{"formula": "a free-standing (001) film of 6 cation layers cut from polar orthorhombic (Pca21) ZrO2", "case": "polar axis c, with 1 × (OH⁻ added on the positive face and H⁺ added on the negative face) per 27 Å² cell", "xc": "r²SCAN+rVV10", "remark": "not checked against measurements", "mean bond length of O bound to 2 cations (at the polarization's negative face) [Å]": 2.01, "mean Bader charge of O bound to 2 cations (at the polarization's negative face) [e]": -1.24, "mean bond length of O bound to 3 cations (at the polarization's negative face) [Å]": 2.18, "mean Bader charge of O bound to 3 cations (at the polarization's negative face) [e]": -1.35, "mean bond length of OH bound to 2 cations (at the polarization's negative face) [Å]": 2.19, "mean Bader charge of OH bound to 2 cations (at the polarization's negative face) [e]": -0.68}
{"formula": "free-standing HfO₂ slab (parent phase: monoclinic P21/c, orientation: (001), cation layers: 6)", "case": "surface cell: 2 × 1, adsorbates: none", "xc": "r²SCAN+rVV10", "remark": "not checked against measurements", "mean bond length of O bound to 2 cations (at the surface) [Å]": 2.03, "mean Bader charge of O bound to 2 cations (at the surface) [e]": -1.28, "mean bond length of O bound to 3 cations (at the surface) [Å]": 2.04, "mean Bader charge of O bound to 3 cations (at the surface) [e]": -1.27, "mean bond length of O bound to 4 cations (at the surface) [Å]": 2.23, "mean Bader charge of O bound to 4 cations (at the surface) [e]": -1.36}